Simulation summary

Compound; System; Method; Remark; log k (base 10, k in s⁻¹) for the surface reaction from the adsorbed state at 250 °C
methylated amorphous SiO2 (a model of SiOCH), with 2.8 Si-CH3 and 1.4 OH per nm², carrying the product of O-H* + Ru(dmbd)(CO)3 → O-Ru(CO)3(dmbd·H)*; reaction Ru(CO)3(dmbd·H)* + H2 → RuH(CO)3(dmbd·H)* + H* (with that H on an atom that held the fragment), 1.45 nm² cell, gas at 10 Pa; transition-state theory on HSE06-D3(BJ)//r2SCAN+rVV10; "not checked against measurements; one patch of a glass that a learned potential made; the slab may have a lower form; with estimated vibrations"; 1.1
amorphous Si3N4 with 4.3 NH2 and 4.3 NH per nm²; "reaction [C5HF6O2]* + HfCl4 → Cl* + [C5HF6O2]HfCl3 at a full inhibitor layer of hexafluoroacetylacetone (enol) (bound by Hhfac + NH2* → C5HO2F6* + NH3; 1.7 per nm²), less one molecule per cell,, 1.16 nm² cell, gas at 10 Pa"; transition-state theory on ωB97M-V//r2SCAN+rVV10; "not checked against measurements; from a constrained structure, not a true saddle; its edge-sharing tetrahedra may be unusually reactive; one patch of a glass that a learned potential made; other bonds change too; the slab has a lower form; with estimated vibrations"; -8.5